{"formula": "Si2CO6", "sg": "C222, #21", "xc": "MACE-MPA-0 (machine-learned potential)", "energy of formation [eV/atom]": -2.22}
{"formula": "Zn4Mg4Te7Se", "sg": "Pm, #6", "xc": "PET-OMat-S+D3(BJ) (machine-learned potential)", "energy of formation [eV/atom]": -0.60}
{"formula": "Nb2Pb4AlScO12", "sg": "Amm2, #38", "xc": "DFT (PBE)", "energy of formation [eV/atom]": -2.20}
{"formula": "TiZrSe2Te2", "sg": "Pm, #6", "xc": "optB86b-vdW", "remark": "doubtful: it includes the strain energy of another functional's geometry", "energy of formation [eV/atom]": -1.02}
{"formula": "Zr2Rh", "sg": "I4/mcm", "xc": "DFT (PBEsol)", "energy of formation [eV/atom]": -0.57}
{"formula": "hafnium zirconium nitride HfZr2N3", "sg": "I4/mmm, #139", "xc": "PET-OMat-S (machine-learned potential)", "energy of formation [eV/atom]": -1.82}
{"formula": "scandium aluminum gallium sulfide Sc3AlGa4S12", "sg": "R3, #146", "xc": "PET-OMat-S (machine-learned potential)", "energy of formation [eV/atom]": -1.04}
{"formula": "Ti2CN", "sg": "R-3m, #166", "xc": "DFT (PBEsol)", "energy of formation [eV/atom]": -1.46}
{"formula": "Sc6InGaN8", "sg": "Immm", "xc": "DFT-LDA", "energy of formation [eV/atom]": -1.71}
{"formula": "GaAl5NP2As3", "sg": "Cm, #8", "xc": "DFT (r2SCAN)", "energy of formation [eV/atom]": -0.59}
{"formula": "zirconium nitride ZrN", "sg": "P63/mmc, #194", "measured": "ZrN (Fm-3m): formation enthalpy -87 kcal/mol (298 K)", "xc": "DFT (PBEsol)", "energy of formation [eV/atom]": -1.92}
{"formula": "tantalum rhenium sulfide TaReS4", "sg": "Pm, #6", "xc": "optB86b-vdW", "remark": "doubtful: it includes the strain energy of another functional's geometry", "energy of formation [eV/atom]": -1.04}